Formula, System, Theory, Remark, net areal density of Nb atoms added per cycle at 100 °C [atoms/nm²], net areal density of Si atoms added per cycle at 100 °C [atoms/nm²]
"thermal ALD of NbSi2 on Si-terminated NbSi2(10-12) from Nb(CH3O)5, then Si2H6", "doses: 10 Pa for 2 s then 100 Pa for 10 s, with 5 s purges", a mean-field microkinetic model on rev-vdW-DF2 (worse than guessing on published processes), "this model missed its lab check; growth from the precursor alone may be false; the model has no sink for the precursor's carbon, so any that stays limits growth; saturation is unsure, as dense layers rebuild the surface; no growth of NbSi2, with solid SiC favoured; that may be false, as this functional puts deposition too far uphill", 0.00, 0.00